{"compound": "Zr-Cu-In-Bi compound ZrCuInBi", "space_group": "P4/nmm", "method": "GGA-PBE", "density of states N(E) averaged over approximately EF ± 0.2 eV [states/eV per atom]": 0.440}